First-principles data

Ca-doped ZnO (P63mc, 2.78% of Zn sites substituted, 1.2×10²¹ cm⁻³), without spin-orbit coupling, periodic arrangement of neutral dopant atoms, undoped bulk r2SCAN cell dimensions by HSE06 on r²SCAN geometries (remark: not checked against measurements) => band velocity relative to the undoped band's (corrected for the array's band folding, conduction band, at the level that one electron per dopant would reach) 1, spectral weight kept by the unfolded band (conduction band, at the level that one electron per dopant would reach) 97 %, share of the band on Ca (conduction band, at the level that one electron per dopant would reach) 0.4 %, share of the band on the replaced atom before doping (conduction band, at the level that one electron per dopant would reach) 1.3 %
a free-standing (010) film of 6 cation layers cut from monoclinic (P21/c) HfO2, with 4 H2O taken up on each face per 26 Å² cell by HSE06 on r²SCAN+rVV10 geometries (remark: not checked against measurements; some molecules are loosely bound and turn easily; sensitive to the arrangement of H; the k-mesh can miss a band edge) => electron affinity (from the bulk band edge, mean of both faces) 0.71 eV
ZrAl₃ (I4/mmm), Al on Zr's site paired with one Zr vacancy, Al3Zr-type structure by DFT-PBEsol (remark: the same calculation in r2SCAN missed its lab check on diffusion in compounds; a lower path may exist) => migration barrier (in the basal plane) 3.32 eV, activation energy of diffusion, formation plus migration (in the basal plane, stoichiometric crystal at 300 °C) 6.70 eV, migration barrier (along c) 4.83 eV, activation energy of diffusion, formation plus migration (along c, stoichiometric crystal at 300 °C) 8.21 eV
ZrP2 (Pnma) by RPBE//rev-vdW-DF2 (remark: not checked against measurements) => harmonic enthalpy of formation at 298 K (from solid Zr and black phosphorus) -0.984 eV/atom
NbC (Fm-3m), Al diffusion via vacancies, Nb-site substitutional–vacancy pair, vacancy also on the Nb site by HSE06 on r²SCAN geometries (remark: not checked against measurements; a hybrid on so coarse a k-mesh is unreliable in a metal; activation energies built on it missed their lab check) => migration barrier (in all three dimensions) 4.55 eV
the aqueous cleavage of the Si-O bond of Si(OSiH3)(OH)2-OSiH3 (a cluster model of SiO2) by HF, 6 further explicit waters, etchant at 1 mol/L, associative path by PBE0-D3(BJ)/SMD//B3LYP-D4 (remark: this method missed its lab check; the change with temperature is unreliable) => log10 of the Eyring rate per bond in s⁻¹ (80 °C, 1 mol/L of etchant) 1.9
amorphous In-Ga oxide (In:Ga = 1:1), O atom (neighbours Ga at 1.81 Å (which has 4 O), In at 2.12 Å (5 O), In at 2.12 Å (6 O)), defect-free, quenched sample 2, rearranged to a lower form, 1 eV broadening, energy scale calibrated to ZnO's measured peak by r²SCAN with a full core hole (remark: such values missed their lab check; a learned potential made the glass) => onset of the O K-edge absorption (where the cross-section reaches 0.25 Mb) 531.98 eV, centroid of the O K-edge absorption (over 528 to 548 eV) 538.74 eV, peak energy of the O K-edge absorption (1st of 4 peaks) 533.8 eV, peak energy of the O K-edge absorption (2nd of 4 peaks) 537.3 eV, peak energy of the O K-edge absorption (3rd of 4 peaks) 543.2 eV, peak energy of the O K-edge absorption (4th of 4 peaks) 547.2 eV
amorphous In₂O₃, In atom (bonded to 5 O at 2.10 to 2.20 Å), quenched, defect-free, sample ID 1 by DFT-r2SCAN (remark: such values missed their lab check, which had only other elements; a learned potential made the glass) => quadrupole coupling C_Q of ¹¹⁵In 170 MHz, field-gradient asymmetry η 0.34